the reaction Mo(CH2CHCH2)Cp(CO)2* → Mo(CH2CHCH2)Cp(CO)* + CO* on Mo(110) precovered with 11.4 O per nm², 1.75 nm² cell | harmonic transition-state theory on rev-vdW-DF2 (remark: this method missed its lab check on clean surfaces' barriers; the layer rearranges into a higher form than its reference, and a lower one may exist; the layer has a lower arrangement that the search missed; only an estimate, as no saddle converged; may be too fast, as any rise to the separated fragments isn't counted) | log10 of the forward rate constant in s⁻¹ (200 °C): -0.3 | log10 of the forward rate constant in s⁻¹ (300 °C): 1.8 | log10 of the forward rate constant in s⁻¹ (400 °C): 3.3
reaction Rh(hfac)(CO)2* → Rh(hfac)(CO)* + CO* on Rh(111) precovered with 4.5 C2H5 per nm², 1.57 nm² cell, hfac: hexafluoroacetylacetonate | harmonic transition-state theory on r2SCAN+rVV10//rev-vdW-DF2 (remark: the same calculation in rev-vdW-DF2 missed its lab check on clean surfaces' barriers; the slab's lower magnetic state isn't used; may be too fast, as any rise to the separated fragments isn't counted) | log10 of the forward rate constant in s⁻¹ (200 °C): 12.4 | log10 of the forward rate constant in s⁻¹ (300 °C): 12.5 | log10 of the forward rate constant in s⁻¹ (400 °C): 12.5 | log10 of the reaction probability per collision from the gas (300 °C, if the layer doesn't block it): 0.0
Ta(CH3O)2(NH2)*-to-Ta(CH3OH)(CH3O)(NH)* step on an ε-TaN(10-11) slab terminated by N atoms | harmonic transition-state theory on optB88-vdW//rev-vdW-DF2 (remark: the same calculation in rev-vdW-DF2 missed its lab check on barriers) | log10 of the forward rate constant in s⁻¹ (200 °C): -1.0 | log10 of the forward rate constant in s⁻¹ (300 °C): 1.4 | log10 of the forward rate constant in s⁻¹ (400 °C): 3.0 | log10 of the backward rate constant in s⁻¹ (300 °C): 7.9
the reaction ZrCpCl3* + AlH3* → ZrCpCl2* + AlH3Cl* on Al-terminated D023-ZrAl3(110) | harmonic transition-state theory on rev-vdW-DF2 (remark: this method missed its lab check on barriers; the saddle is mainly another motion than the bond's breaking; further bonds break past the saddle) | log10 of the forward rate constant in s⁻¹ (200 °C, per site at unit coverages): 7.4 | log10 of the forward rate constant in s⁻¹ (300 °C, per site at unit coverages): 8.3 | log10 of the forward rate constant in s⁻¹ (400 °C, per site at unit coverages): 8.9 | log10 of the backward rate constant in s⁻¹ (300 °C, per site at unit coverages): 6.9